beta-Ga$_2$O$_3$, pair made of a substitutional indium impurity at the gallium site and a substitutional magnesium impurity at the gallium site, charge 0, spin 1/2, on the Ga site with 6 O at a mean 2.00 Å and the Ga site with 6 O at a mean 2.00 Å, about C1 symmetry, nucleus: O with 2 Ga at 1.80 to 1.82 Å and 1 Mg at 1.97 Å, 2.87 Å from the atom with the most spin by DFT-HSE06 -> net p spin on the atom (in its PAW sphere) 0.025 electrons
alpha-Al$_2$O$_3$, pair made of a substitutional nitrogen impurity at the oxygen site and a substitutional zirconium impurity at the aluminum site, charge -1, spin 1/2, about C1 symmetry, nucleus: N with 3 Al at 1.83 to 1.92 Å and 1 Zr at 2.06 Å, part of the defect, 2.06 Å from the atom with the most spin by DFT-HSE06 -> net p spin on the atom (in its PAW sphere) -0.009 electrons
h-BN (space group P6$_3$/mmc), pair made of a substitutional beryllium impurity at the boron site and a substitutional carbon impurity at the nitrogen site, at the measured lattice, charge +1, spin 1/2, about Cs symmetry, nucleus: N with 3 B at 1.44 to 1.45 Å, 2.49 Å from the atom with the most spin, mean of 2 alike by DFT-HSE06 -> net p spin on the atom (in its PAW sphere) 0.028 electrons
monoclinic HfO$_2$ (space group P2$_1$/c), pair made of a substitutional barium impurity at the hafnium site and a substitutional tantalum impurity at the hafnium site, charge 0, spin 1/2, about C1 symmetry, nucleus: O with 2 Hf at 2.00 to 2.06 Å, 1 O at 2.04 Å and 1 Ba at 2.45 Å, 2.04 Å from the atom with the most spin by DFT-HSE06 (remark: this charge is never the stable one) -> net p spin on the atom (in its PAW sphere) 0.378 electrons
ZrHfO$_4$ (space group Pc), pair made of a substitutional carbon impurity at the oxygen site and a substitutional carbon impurity at the oxygen site, polar orthorhombic phase, Hf and Zr in alternate (001) planes, charge -1, spin 1/2, on the O site with 2 Hf and 2 Zr at a mean 2.19 Å and the O site with 2 Hf and 2 Zr at a mean 2.19 Å, about C1 symmetry, nucleus: O with 2 Hf at 2.06 to 2.13 Å and 1 Zr at 2.16 Å, 4.56 Å from the atom with the most spin by DFT-HSE06 (remark: this charge is never the stable one) -> net p spin on the atom (in its PAW sphere) 0.005 electrons
monoclinic ZrO$_2$, pair made of a substitutional nitrogen impurity at the oxygen site and a substitutional titanium impurity at the zirconium site, charge +2, spin 1/2, on the O site with 3 Zr at a mean 2.09 Å, about C1 symmetry, nucleus: O with 3 Zr at 2.05 to 2.14 Å, 2.83 Å from the atom with the most spin by DFT-HSE06 -> net p spin on the atom (in its PAW sphere) 0.012 electrons
InGaZnO4 (space group P2/m), Zn on Ga's site next to a vacancy of O, Ga and Zn ordered in rows, charge 0, spin 1/2, on the O site with 2 Ga and 2 Zn at a mean 1.99 Å, about Cs symmetry, nucleus: O with 1 Zn at 1.97 Å and 3 In at 2.17 to 2.18 Å, 1.97 Å from the atom with the most spin, mean of 2 alike by DFT-HSE06 (remark: this charge is never the stable one) -> net p spin on the atom (in its PAW sphere) 0.024 electrons
alpha-quartz SiO2 (space group P3221), Al on Si's site next to S on O's site, charge 0, spin 1/2, about C1 symmetry, nucleus: O with 1 Si at 1.59 Å and 1 Al at 1.71 Å, 2.85 Å from the atom with the most spin by DFT-HSE06 -> net p spin on the atom (in its PAW sphere) 0.036 electrons
GaN, pair made of a substitutional boron impurity at the gallium site and a substitutional fluorine impurity at the nitrogen site, charge +1, spin 1/2, about C1 symmetry, nucleus: N with 4 Ga at 1.93 to 1.96 Å, 1.96 Å from the atom with the most spin by DFT-HSE06 (remark: this charge is never the stable one) -> net p spin on the atom (in its PAW sphere) 0.042 electrons
GaAs, pair made of antisite arsenic on the gallium sublattice and a substitutional oxygen impurity at the arsenic site, charge 0, spin 1/2, about C3v symmetry, nucleus: O with 3 Ga at 1.98 Å, part of the defect, 3.11 Å from the atom with the most spin by DFT-HSE06 (remark: this charge is never the stable one; the cell is far too small for this state) -> net p spin on the atom (in its PAW sphere) -0.005 electrons
ZnO, pair made of a substitutional silver impurity at the zinc site and a zinc-site vacancy, charge -2, spin 1/2, about Cs symmetry, nucleus: O with 3 Zn at 1.93 to 1.94 Å and 1 Ag at 2.39 Å, 2.39 Å from the atom with the most spin, mean of 2 alike by DFT-HSE06 -> net p spin on the atom (in its PAW sphere) 0.061 electrons
MgO, pair made of a substitutional scandium impurity at the magnesium site and interstitial hydrogen, charge +1, spin 1/2, about C3v symmetry, nucleus: O with 1 H at 1.74 Å and 6 Mg at 2.09 to 2.19 Å, 1.74 Å from the atom with the most spin by DFT-HSE06 (remark: this charge is never the stable one) -> net p spin on the atom (in its PAW sphere) 0.137 electrons
ZrSiO4 (space group I41/amd), La on Zr's site next to La on Zr's site, charge -1, spin 1/2, about Cs symmetry, nucleus: O with 1 Si at 1.60 Å and 2 La at 2.32 to 2.38 Å, 2.9 Å from the atom with the most spin by DFT-HSE06 -> net p spin on the atom (in its PAW sphere) 0.104 electrons
bixbyite In2O3 (space group Ia-3), Hf on In's site next to interstitial F, charge +1, spin 1/2, on the In site with 6 O at a mean 2.19 Å, about C1 symmetry, nucleus: O with 1 Hf at 2.12 Å, 2 In at 2.13 to 2.34 Å and 1 F at 2.23 Å, with the most spin by DFT-HSE06 (remark: a lower, rearranged state exists) -> net p spin on the atom (in its PAW sphere) 0.687 electrons
hafnon (HfSiO$_4$), pair made of a substitutional phosphorus impurity at the silicon site and a substitutional phosphorus impurity at the silicon site, charge +1, spin 1/2, about C1 symmetry, nucleus: O with 1 P at 1.61 Å and 2 Hf at 2.23 to 2.28 Å, 1.61 Å from the atom with the most spin by DFT-HSE06 (remark: this charge is never the stable one) -> net p spin on the atom (in its PAW sphere) 0.014 electrons
rutile SnO$_2$, pair made of a substitutional antimony impurity at the tin site and a substitutional zinc impurity at the tin site, charge 0, spin 1/2, about Cs symmetry, nucleus: O with 2 Sn at 2.13 to 2.16 Å and 1 Zn at 2.27 Å, with the most spin by DFT-HSE06 -> net p spin on the atom (in its PAW sphere) 0.725 electrons